At the DFT-r2SCAN level, Nb2W2Fe3 (P6/mmm) shows a net spin moment of 0.00 μ_B/atom.
According to DFT-HSE06, LiBe2GaSe4 (lithium beryllium gallium selenide) (I-4) has a net spin moment of 0.00 μ_B/atom.
At the r2SCAN+U+rVV10 level, CsFeTiO4 (cesium iron titanium oxide) (F-43m) shows a net spin moment of 0.00 μ_B/atom.
According to DFT-r2SCAN, Zr3Ge (Cmcm) (remark: the magnetic order is undecided) has a net spin moment of 0.05 μ_B/atom.
According to r2SCAN+D4, PH4Cl (F-43m) has a net spin moment of 0.00 μ_B/atom.
At the DFT-PBE level, Ta2NiB2 (tantalum nickel boride) (P4/mbm) shows a net spin moment of 0.00 μ_B/atom.
According to DFT-r2SCAN, intermetallic Sc3Co4Al (R-3m) has a net spin moment of 0.00 μ_B/atom.
At the DFT-r2SCAN level, NaPtAu2O4 (sodium platinum gold oxide) (C2/m) shows a net spin moment of 0.05 μ_B/atom.